Simulation summary

aqueous Ti-O scission with HF2⁻ as the etching species (TiF3-OTi(OH)3 cluster for TiO2), plus 3 explicit H2O, etchant conc. 1 M, route beginning with attachment of the incoming group to the metal | ωB97M-V/SMD//B3LYP-D4 (remark: this method missed its lab check; includes the metal's uptake of water; the metal may hold too few waters; forms with a further bridge, which can be much lower, were left out) | E_rel(Int3) vs. separated reactants, bond unbroken, new non-aqua group on the metal -186.2 kJ/mol
the aqueous cleavage of the Si-H bond of SiH2(NH2)-H (a cluster model of hydrogen-rich nitride or polysilazane) by HF2⁻, 3 further explicit waters, etchant at 1 mol/L, associative path | ωB97M-V/SMD//B3LYP-D4 (remark: this method missed its lab check) | electronic energy of INT3 with respect to the isolated reactants, scissile bond broken and a new group attached to the central atom -32.1 kJ/mol | electronic energy of TS4 (H transfer) relative to the separated reactants -22.7 kJ/mol | electronic energy change from the isolated reactants to the product complex -127.0 kJ/mol
wet-etch step in which H3PO4 in water breaks the Al-P bond of the AlP cluster model Al(OH)2(H2O)-PH2, plus 3 explicit H2O, etchant conc. 1 M, route beginning with attachment of the incoming group to the metal | ωB97M-V/SMD//B3LYP-D4 (remark: this method missed its lab check; includes the metal's uptake of water; the metal may hold too few waters) | E_rel(Int3) vs. separated reactants, bond unbroken, new non-aqua group on the metal -170.7 kJ/mol | electronic energy ΔE of transition state 4 (Al–P bond rupture) referenced to the free reactants -167.1 kJ/mol | electronic energy change from the isolated reactants to the product complex -191.3 kJ/mol
aqueous cleavage of the Sn-O bond of Sn(CH3)(OH)2-OSn(OH)2CH3 (a cluster model of a tin-oxo resist) by HF2⁻ with NH4⁺, reactants plus 3 explicit H2O, preformed etchant complex conc. 1 M, incoming group attaches to the metal first | ωB97M-V/SMD//B3LYP-D4 (remark: this method missed its lab check; includes the metal's uptake of water; the metal may hold too few waters; forms with a further bridge, which can be much lower, were left out) | E_rel(Int3) vs. separated reactants, bond unbroken, new non-aqua group on the metal -145.1 kJ/mol | electronic energy ΔE of transition state 4 (Sn–O bond rupture) referenced to the free reactants -119.1 kJ/mol | electronic energy change from the isolated reactants to the product complex -140.2 kJ/mol